crystal; space group; functional; shear modulus [GPa]; Young's modulus [GPa]
NaAlSe2; I4/mcm, tetragonal; r²SCAN; 12.1; 32
Cr5Mn2Fe; P4/mmm; r²SCAN; 99.7; 229
RbS; Pbam; r2SCAN+rVV10; 13; 32
Ag7CuAs4O14Cl; Cc; r²SCAN; 15; 42
FeRu3Ir4; Cmmm, orthorhombic; GGA-PBE; 195; 481
Rb2Pb2S3; C2/c, monoclinic; r2SCAN+rVV10; 6; 15
BaAuPb; P6_3/mmc, hexagonal; r²SCAN; 20; 53
Ca2EuMg2; P4_2/mnm, tetragonal; GGA-PBE; 12; 31
LuRe2CP; Cmcm, orthorhombic; r²SCAN; 70; 190
Gd2RuGe2; C2/m, monoclinic; r²SCAN; 55.9; 140
Zn2In2S5; R3m, rhombohedral; r2SCAN+rVV10; 23; 62
LiYSn; P6_3/mmc, hexagonal; r²SCAN; 40; 96